DFT results

Ca2Nd2Cu3O8 (space group I4/mmm, tetragonal) | r²SCAN (remark: 4f moments left out) | largest site-resolved magnetic moment: 0.49 Bohr magnetons | saturation magnetization: 0.00 T | energy by which FM order is favored over the best competing order: -63 meV per magnetic atom
HfTi2O5 (space group Cmcm, orthorhombic) | HSE | largest site-resolved magnetic moment: 0.68 Bohr magnetons | saturation magnetization: 0.00 T | energy by which FM order is favored over the best competing order: -9 meV per magnetic atom
SrTiO2(TeO3) (space group P-1, triclinic) | r²SCAN | crystal density: 4.80 g/cc | energy above the convex hull of competing phases: 87 meV per atom | cohesive energy of the solid: 5.36 eV/atom
Ge3Sb2Se3 (space group Pm-3m) | r²SCAN+D4 | bulk modulus B: 60 GPa
GeSe3S (space group P1) | r²SCAN+rVV10 | net magnetization: 0.00 Bohr magnetons per atom
Th2BC (space group Cmcm) | r²SCAN | bulk modulus B: 103 GPa
Sr4CaSi2 (space group C2/c, monoclinic) | r²SCAN | enthalpy of formation: -0.37 eV/atom
CdPd3Te4 (space group C2/m, monoclinic) | r²SCAN+rVV10 | net magnetization: 0.00 Bohr magnetons per atom
Cu20Zn3Be7O40 (space group P3m1, trigonal) | HSE | calculated minimum direct band gap: 0.86 eV
GeTaN3 (space group C2/m, monoclinic) | r²SCAN | net magnetization: 0.00 Bohr magnetons per atom
Mo4CH2 (space group Pbam, orthorhombic) | r²SCAN | V/N: 10.3 A^3/atom
Co2B2O3Se3 (space group P-1, triclinic) | r²SCAN+rVV10 | V/N: 14.7 A^3/atom